First-principles data

formula & symmetry & system & theory & remark & threshold defect concentration (lowering the lattice thermal conductivity at 300 K by 10%) [cm⁻³] & threshold defect concentration (lowering the lattice thermal conductivity at 300 K by 50%) [cm⁻³] \\
\hline
bixbyite In2O3 & Ia-3 & B on In's site, C2-symmetric In site, charge +2, B relaxed off the site, no free-carrier scattering & r2SCAN + T-matrix and Boltzmann transport & this method missed its lab check on dopants that give free carriers; the defect's scattering is probably a little low & 2.2e+19 & 4e+20 \\